First-principles data

Within HSE06 ΔSCF, an O atom (bonded to 2 Si at 1.60 to 1.63 Å with an angle of 135°; 3.4 Å from the defect's centre; 1.6 Å into the amorphous SiO2 from the interface) at a Ge dangling bond (backed by two Si and one Ge) (charge 0; spin moment 1 μB; 0.5 Å into the Si0.5Ge0.5 from the interface) in a stack of SiO$_2$ on fully relaxed (001) Si$_{0.5}$Ge$_{0.5}$ (remark: atoms' shifts narrowly missed their lab check; one small model of the interface; the alloy is an ordered stand-in; the mean of any spin-split line) is found to have an oxygen 1s binding energy minus its average over the interior of the amorphous SiO$_2$ lacking the defect of -0.82 eV.
Interstitial H next to interstitial H in HfZrO4 (space group Pc) (polar orthorhombic phase, Hf and Zr in alternate (001) planes, charge -1, spin 1/2, about C1 symmetry, nucleus: O with 2 Zr at 2.05 to 2.18 Å, 1 Hf at 2.10 Å and 1 H at 2.25 Å, 2.18 Å from the atom with the most spin) was studied in HSE06 hybrid DFT (remark: this charge is never the stable one), where its isotropic ¹⁷O hyperfine constant A$_{iso}$ equals -6.55 MHz, its axial component of the ¹⁷O hyperfine tensor, (A∥ − A$_{iso}$)/2 equals -4.83 MHz, its C$_Q$(¹⁷O) equals 1.65 MHz, its asymmetry parameter of the electric-field-gradient (EFG) tensor equals 0.78, its atomic spin population (Voronoi partitioning) equals 0.033 electrons and its N$_s$↑ − N$_s$↓ in the atom's PAW sphere equals 0.001 electrons.
An O atom (bonded to 2 In and 1 Zn; 3.52 Å from the defect) at an O vacancy holding two H (charge +2; as one H on metal and a hydroxyl; the missing O was bonded to 2 Ga and 1 Zn; nearest metals Ga at 1.9 Å, Ga at 1.9 Å, Zn at 2.6 Å, In at 3.6 Å and Ga at 3.8 Å) in amorphous InGaZnO$_4$ with a low mass density of 5.24 g cm⁻³ was studied in r2SCAN meta-GGA (remark: not checked against measurements; a learned potential made the glass; without the cell's charged background, about 0.2 eV higher per unit of positive charge; with the core hole its sign may differ), where its O 1s binding energy shift without final-state effects, relative to the O average in the defect-free film equals -0.06 eV and its initial-state chemical shift of the O 1s XPS binding energy from the same atom's defect-free value equals 0.56 eV.
Within ωB97M-V/C-PCM//B3LYP-D4, Si–N bond cleavage by HF together with H$_3$O⁺ in the silicon nitride cluster model Si(NHSiH$_3$)$_2$(NH$_2$)-NHSiH$_3$ in aqueous solution (3 additional explicit water molecules, 1 M preassociated etchant, associative pathway) (remark: this method missed its lab check; in ωB97M-V/SMD it lies below a neighboring minimum, so is no barrier from that side) is found to have a Gibbs free energy of the second transition state (H transfer) relative to the separated reactants at 25 °C of -58.9 kJ/mol.
IrF4 adsorbed on Ir(111) was studied in rev-vdW-DF2 (remark: this method missed its lab check), where its E$_{ad}$ (negative = bound) equals -2.69 eV and its energy of formation from Ir(s), HF(g) and H$_2$(g) equals 2.10 eV.
Within harmonic transition-state theory on rev-vdW-DF2, the reaction SiH2OCH3* → SiHOCH3* + H* on Si-terminated ZrSi2(021) (axes c < a < b) (remark: this method missed its lab check on barriers) is found to have a log10 of the forward rate coefficient in s⁻¹ at 200 °C of 7.7, a log10 of the forward rate coefficient in s⁻¹ at 300 °C of 8.5, a log10 of the forward rate coefficient in s⁻¹ at 400 °C of 9.1 and a log10 of the reverse rate constant in s⁻¹ at 300 °C, per site at unit coverages of 8.0.
gaseous BH(OH)2 (name: dihydroxyborane) was studied in PBE0-D3(BJ)//ωB97X-D3(BJ) (remark: not checked against measurements), where its ionization energy without geometry relaxation equals 12.08 eV and its adiabatic ionization potential equals 10.94 eV.
Within r2SCAN meta-GGA, monoclinic Hf$_{0.5}$Zr$_{0.5}$O$_2$, space group P21/c, with Ce substituted on 12.5% of the cation sublattice (0 GPa, Hf$_{14}$Zr$_{14}$Ce$_4$O$_{64}$ quasirandom supercell, single configuration) (remark: not checked against measurements) is found to have an ε$_∞$ (mean) of 4.93.
Within r2SCAN meta-GGA, Zn on the La site in A-type lanthanum oxide (M$_{tot}$ = 0 μ_B at q = -1, M$_{tot}$ = 1 μ_B at q = -2) (remark: one charge is never the lowest (negative U); one vibration describes it poorly; from an extrapolated curve; such values missed their lab check) is found to have a Huang–Rhys factor in charge state -2, starting from the geometry of charge state -1 of 48.
Within r2SCAN+rVV10//rev-vdW-DF2, the reaction Cu(Me-amd)* + H* → Cu* + HMe-amd* on Cu(111) (HMe-amd: N,N'-dimethylacetamidine, Me-amd: N,N'-dimethylacetamidinate) (remark: the same calculation in rev-vdW-DF2 missed its lab check; the saddle is only one stage's, and another may be higher; DFT didn't follow the whole path) is found to have an activation energy relative to the separately adsorbed reactants of 0.94 eV.
Within optB88-vdW//r2SCAN+rVV10, the reaction [C4H9O3P]H* + Hf(NMe2)4 → [C4H9O3P]Hf(NMe2)3* + HNMe2 (Hf(NMe2)4 = tetrakis(dimethylamido)hafnium) at a full inhibitor layer of butylphosphonic acid (bound by BuPO3H2 + OH* → PC4H10O3* + H2O; 0.7 per nm²) on methylated amorphous SiO2 (a model of SiOCH), with 2.8 Si-CH3 and 1.4 OH per nm² (1.45 nm² cell) (remark: not checked against measurements; one patch of a glass that a learned potential made; the slab may have a lower form) is found to have a reaction energy before product desorption, relative to the separated reactants of -2.72 eV and a ΔE$_{rxn}$ (separated reactants → separated products) of -1.86 eV.
RhAl (CsCl prototype), Σ3 (112)[1$\bar{1}$0] symmetric tilt grain boundary, Mo on Rh site (one impurity atom per 0.87 nm²) was studied in DFT (PBEsol) (remark: not checked against measurements), where its minimum segregation energy over all sites, relative to a substitutional site in bulk RhAl (negative if bound) equals -0.26 eV.
Within PW6B95-D3(BJ)//ωB97X-D3(BJ), the gas-phase reaction MoOF4 + cyclo[OSiH2OSiH2OSiH2] → MoO(OSiH2OSiH2OSiH2F)F3 (second reactant: a molecular model of a siloxane ring of three Si; surface modeled: silica) (remark: not checked against measurements; the new group bends back onto the metal, which a surface may not allow) is found to have a ΔH$_{rxn}$ at 298 K of -90.1 kJ/mol.
A H interstitial defect in zirconium (Zr) (space group P6$_3$/mmc, hexagonal) (H at its most stable position as ranked without ZPE, 4 Zr in the first coordination shell) was studied in r2SCAN meta-GGA (remark: rough, from a coarse k-mesh), where its relaxation volume equals 3.3 Å3.
Within optB88-vdW//rev-vdW-DF2, the reaction SiO* → O* + Si* on Al-terminated RuAl(100) (remark: not checked against measurements) is found to have a reaction energy with each species adsorbed separately of 0.09 eV.
a freestanding rutile-type SnO$_2$ (P42/mnm) nanosheet with (100) faces and a thickness of 10 cation layers (clean slab) was studied in r2SCAN+rVV10 (remark: not checked against measurements), where its surface stress f along the 3.20 Å cell axis (f > 0 for tension) equals 4.86 N/m, its surface stress perpendicular to the 3.20 Å cell edge (tensile positive) equals -0.14 N/m and its abs. shear surface stress (along the 3.20 Å cell axis) equals 0.00 N/m.
An O atom (neighbours Ga at 1.79 Å (which has 4 O), Zn at 1.92 Å (4 O), In at 2.13 Å (5 O); 2.84 Å from the defect) at an O vacancy holding one H (charge +1; as H on metal; the missing O was bonded to 2 In and 1 Ga; nearest metals In at 2.0 Å, In at 2.1 Å, Ga at 3.0 Å, In at 3.3 Å and Zn at 3.3 Å) in a-InGaZnO (In:Ga:Zn = 1:2:1) was studied in r2SCAN meta-GGA (remark: not checked against measurements; a learned potential made the glass; without the cell's charged background, about 0.2 eV higher per unit of positive charge; with the core hole its sign may differ), where its O 1s binding energy shift without final-state effects, relative to the O average in the defect-free film equals 0.25 eV and its initial-state chemical shift of the O 1s XPS binding energy from the same atom's defect-free value equals 0.76 eV.
Within r2SCAN meta-GGA, an In atom (bonded to 4 O; to 5 O without the defect; 2.41 Å from the defect) at an O vacancy (charge +2; the missing O was bonded to 3 In and 2 Zn; nearest metals Zn at 2.2 Å, In at 2.4 Å, In at 2.4 Å, Zn at 2.4 Å and In at 2.6 Å) in a-InZnO (In:Zn = 1:2) (remark: such values missed their lab check, which had only other elements; a learned potential made the glass) is found to have a ¹¹⁵In quadrupolar coupling constant C_Q of 175 MHz and an EFG tensor asymmetry of 0.77.
O vacancy in the vicinity of the a-InGaZnO$_4$/a-HfO$_2$ interface (z = 1.4 Å into a-InGaZnO$_4$ (z = 0 at interface 1), bonding neighbors: 1 Ga, 2 Zn, E$_F$ = 0 at the a-InGaZnO$_4$ VBM, O$_2$ molecules as chemical potential reference) was studied in HSE06 hybrid DFT (remark: one site in one model; includes a wider rearrangement of the stack; not converged with the cell's size; a lower structure may be missing; not checked against measurements), where its defect formation energy E$_f$ for q = +2 equals -4.36 eV.
Hf$_{0.5}$Zr$_{0.5}$O$_2$ in space group Pca2₁ (No. 29) (biaxially strained (-1%) (111) film, single Hf$_{16}$Zr$_{16}$O$_{64}$ SQS, coherent polarization reversal, O-crossing path through Pbcm (cation planes traversed)) was studied in HSE06 on r2SCAN+rVV10 geometries (remark: not checked against measurements), where its energy barrier for polarization reversal equals 174.3 meV per formula unit.
Within DFT-LDA, wurtzite AlN with Mg on 25% of the cation sites and Ta on 12.5% of the cation sites ((0001) film at -1% biaxial strain, one quasi-random Al30Mg12Ta6N48 cell, uniform polarization reversal through the layered hexagonal structure) (remark: the same calculation in r2SCAN+rVV10 missed its lab check; real films switch at far lower fields) is found to have an intrinsic E$_c$ from the steepest slope of the path (forward) of 24.4 MV/cm and an intrinsic E$_c$ from the steepest slope of the path (backward) of 22.9 MV/cm.
Within r2SCAN ΔSCF on r2SCAN+rVV10 geometries, a Cl atom (bonded to Hf, and to Al of the surface) of intact adsorbed HfCl4 on amorphous Al2O3 with 7.2 OH per nm² (coverage 0.90 per nm²) (remark: not checked against measurements; one small patch, and a learned potential made the glass; the surface is metastable, as it has a lower form; a bond of the surface opens) is found to have a Cl 2p3/2 binding energy minus that of Cl bonded to Hf in gaseous HfCl$_4$ of -2.38 eV, an initial-state Cl 2p3/2 chemical shift referenced to Hf-bonded Cl in the free HfCl$_4$ molecule of -1.54 eV and a final-state relaxation contribution to the Cl 2p3/2 chemical shift from chlorine bonded to hafnium in the free HfCl$_4$ molecule of -0.84 eV.
Within DFT (PBEsol), the silver impurity atom on the (111) facet of nickel (Ni) (space group Fm$\bar{3}$m, cubic) (12.0 Å terraces separated by type-A steps on unreconstructed (557), with one Ag atom adsorbed in a threefold fcc terrace hollow for every 7.3 Å of step) is found to have a z − z(unrelaxed terrace) of 2.04 angstrom and a minimum Ag-Ni distance of 2.53 angstrom.
the Σ = 3 [1$\bar{1}$0] (55$\bar{1}$)//(117) asymmetrical tilt boundary in NaCl-type TiN was studied in RPBE (remark: not checked against measurements; a lower structure may exist; the cut leaves faces that lie above the crystal's plain ones), where its W$_{sep}$ equals 2.69 J/m2.